Calculated properties

Within HSE06, substitutional arsenic on the aluminum site in wurtzite aluminum nitride (P63mc) (spin state with total moment 0 μB for defect charge 0 and 1 μB for defect charge -1) (remark: one charge is never the lowest (negative U)) is found to have a mass-weighted displacement ΔQ between charge states 0 and -1 of 3.43 amu^½ Å and a peak atomic displacement for the 0/-1 charge-state pair of 0.36 Å.
Within HSE06, arsenic vacancy near the HfO2/GaAs(110) interface (5.0 Å deep in GaAs, measured from interface 1 (upper (110) face of GaAs against HfO2), 4 Ga neighbours) (remark: one site in one model; the defect moves or rebonds away from this site; this method missed its lab check; includes rebonding) is found to have a mass-weighted displacement ΔQ between charge states -1 and -3 of 22.4 amu^½ Å.
A complex of substitutional carbon on the oxygen site and substitutional lanthanum on the hafnium site in m-hafnium oxide (oxygen site having 4 hafnium neighbours, mean distance 2.20 Å, excess of spin-up over spin-down worth 1 μB at charge 0 and 0 μB at charge -1) was studied in HISS, where its mass-weighted displacement ΔQ between charge states 0 and -1 equals 2.82 amu^½ Å and its peak atomic displacement for the 0/-1 charge-state pair equals 0.14 Å.
Within r2SCAN, Hf on Si's site next to interstitial F in α-quartz SiO2 (P3221) (net spin 1 μB at charge 0 and 0 μB at charge -1, in a metastable form at charge 0) is found to have a mass-weighted displacement ΔQ between charge states 0 and -1 of 3.56 amu^½ Å and a peak atomic displacement for the 0/-1 charge-state pair of 0.38 Å.
Substitutional copper on the aluminum site in rhombohedral lanthanum aluminate (spin state with total moment 1 μB for defect charge -1 and 0 μB for defect charge -2) was studied in DD-r2SCAN, where its mass-weighted displacement ΔQ between charge states -1 and -2 equals 2.50 amu^½ Å and its peak atomic displacement for the -1/-2 charge-state pair equals 0.15 Å.
Within DD-r2SCAN, a complex of substitutional chlorine on the carbon site and fluorine in an interstitial position in 4H-silicon carbide (P63mc) (at a cubic (k) C lattice site, total spin moment 0 μB in the +2 charge state and 1 μB in the +1 charge state) is found to have a mass-weighted displacement ΔQ between charge states +2 and +1 of 1.63 amu^½ Å and a peak atomic displacement for the +2/+1 charge-state pair of 0.25 Å.
Au on Zn's site in zinc-blende ZnS (F-43m) (net spin 1 μB at charge 0 and 0 μB at charge -1) was studied in r2SCAN, where its mass-weighted displacement ΔQ between charge states 0 and -1 equals 5.29 amu^½ Å and its peak atomic displacement for the 0/-1 charge-state pair equals 0.32 Å.
A complex of substitutional carbon on the nitrogen site and a nitrogen-site vacancy in beta-silicon nitride (N sites: CN = 3 to Si, d_avg = 1.74 Å, and CN = 3 to Si, d_avg = 1.74 Å, M = 1 μB (q = -1), 0 μB (q = -2), metastable at q = -1) was studied in HISS (remark: the pair isn't bound at some charges), where its mass-weighted displacement ΔQ between charge states -1 and -2 equals 2.05 amu^½ Å and its peak atomic displacement for the -1/-2 charge-state pair equals 0.26 Å.
N-on-O substitutional defect near the amorphous Al2O3/amorphous InGaZnO4 heterointerface (6.6 Å deep in the a-InGaZnO4 layer measured from interface 2, bonded to 2 Ga, 1 In and 1 Zn) was studied in HSE06 (remark: one site in one model; one charge is only metastable; the glass itself may hold the carrier; includes a wider rearrangement of the stack; not converged with the cell's size; an unsure charge correction; this method missed its lab check; includes rebonding), where its mass-weighted displacement ΔQ between charge states +4 and +3 equals 27.7 amu^½ Å.
Within HSE06, H interstitial close to the Ge(110)/GeO2 interface (depth of 1.3 Å in amorphous GeO2 from interface 2, 1 O neighbor(s) in charge state +1, 1 O neighbor(s) in charge state -1) (remark: one site in one model; one charge is only metastable; the H stays a proton, with its electrons on the stack's own atoms; its depth differs with its charge; this method missed its lab check; includes rebonding) is found to have a mass-weighted displacement ΔQ between charge states +1 and -1 of 11.1 amu^½ Å.
A complex of bismuth on a lattice site and antimony on a lattice site in diamond cubic silicon (Fd-3m) (spin state with total moment 1 μB for defect charge +1 and 0 μB for defect charge 0) was studied in HISS (remark: it has rearranged away from the named sites; the pair isn't bound at some charges), where its mass-weighted displacement ΔQ between charge states +1 and 0 equals 10.27 amu^½ Å and its peak atomic displacement for the +1/0 charge-state pair equals 0.75 Å.
a Si vacancy near the interface of HfO2/SiO2 on Si0.75Ge0.25(001) strained in-plane to Si (1.6 Å from interface 4 on the Si0.75Ge0.25 side, lower Si0.75Ge0.25 (001) abutting SiO2, 4×Si coordination) was studied in HSE06 (remark: one site in one model; one charge is only metastable; the defect moves or rebonds away from this site; includes a wider rearrangement of the stack; not converged with the cell's size; this method missed its lab check; includes rebonding), where its mass-weighted displacement ΔQ between charge states +1 and 0 equals 13.3 amu^½ Å.
Nitrogen in an interstitial position in ordered Hf0.5Zr0.5O2 (Pc) (overall spin moment 1 μB when the defect charge is +4, 0 μB when it is +3, metastable arrangement when it is +3) was studied in HSE06 (remark: one charge is never the lowest (negative U); an unsure charge correction), where its mass-weighted displacement ΔQ between charge states +4 and +3 equals 3.11 amu^½ Å and its peak atomic displacement for the +4/+3 charge-state pair equals 0.41 Å.
Within HISS, a boron-vacancy complex in diamond-cubic germanium (spin state with total moment 1 μB for defect charge 0 and 0 μB for defect charge -1) (remark: the spin is unsure; the pair isn't bound at some charges) is found to have a mass-weighted displacement ΔQ between charge states 0 and -1 of 3.60 amu^½ Å and a peak atomic displacement for the 0/-1 charge-state pair of 0.31 Å.
Within HSE06, substitutional vanadium on the yttrium site in cubic yttrium oxide (yttrium site having 6 oxygen neighbours, mean distance 2.28 Å, excess of spin-up over spin-down worth 2 μB at charge 0 and 3 μB at charge -1) is found to have a mass-weighted displacement ΔQ between charge states 0 and -1 of 1.80 amu^½ Å and a peak atomic displacement for the 0/-1 charge-state pair of 0.18 Å.
Within r2SCAN, a complex of substitutional cadmium on the gallium site and substitutional magnesium on the gallium site in alpha-gallium nitride (spin state with total moment 2 μB for defect charge 0 and 1 μB for defect charge -1) is found to have a mass-weighted displacement ΔQ between charge states 0 and -1 of 0.54 amu^½ Å and a peak atomic displacement for the 0/-1 charge-state pair of 0.02 Å.